Simulation summary

Calculations on FeCl2 in Pnnm (transition: Néel) with r2SCAN disordered spins yield a mean-field estimate of T_N from the spin-disordered state of 204 K.